Calculated properties

| compound | system | method | remark | result |
|---|---|---|---|---|
| clean NiAl(110) | surface Al atom (bonded to 6 Ni and 2 Al, and to O of the adsorbate; 0.2 Å above the adsorbate-free surface's top heavy atom) beside intact adsorbed AlMe2(OiPr), coverage 1.08 × 10¹⁴ cm⁻² | RPBE ΔSCF on r²SCAN+rVV10 geometries | its lab check passed, but had no case like this | E_B(Al 2p3/2) − E_B(substrate Al 2p3/2) 0.33 eV |
| clean TiN(100) | reaction RuO4 → RuO3* + O* at a full inhibitor layer of 1,3-dimethylimidazol-2-ylidene (bound by IMe → C5H7N2* + ½ H2; 3.4 per nm²), supercell area 1.78 nm², p_gas = 10 Pa | transition-state theory on r²SCAN+rVV10 | not checked against measurements; from a constrained structure, not a true saddle; its electronic state is in doubt; other bonds change too; with estimated vibrations | log10 of the rate constant of the reverse reaction in s⁻¹ at 250 °C 6.8; log10 of the reactive uptake coefficient at 250 °C 0.0 |
| Ge(111):H (1 H per top Ge) | etch step (*Ge)3GeF + F2(g) → (*Ge)2GeF2 + *GeF (F2 breaking the Ge-Ge back bond), simulation cell of 1.25 nm² | r²SCAN+rVV10 | - | vibrational zero-point correction to the product energy with respect to the infinitely separated reactants 0.05 eV |
| fluorinated α-phase Al2O3(0001) with 10.2 F per square nanometre | reaction AlI* + F* + HI(g) → AlI2* + HF(g) at a top Al atom (originally bonded to 3 F and 3 O), rebuilt surface, 1.37 nm² simulation cell | r²SCAN+rVV10 | not checked against measurements; a state may be metastable; the starting site has a lower form; the surface has many rebuilt forms, and lower ones may exist | energy change on ligand uptake 0.41 eV |